Calculated properties

SrAsH in R3m (-0.75% biaxial strain in the (0001) plane) was studied in DFT-HSE06, where its strain perpendicular to the (0001) plane equals 0.568 %.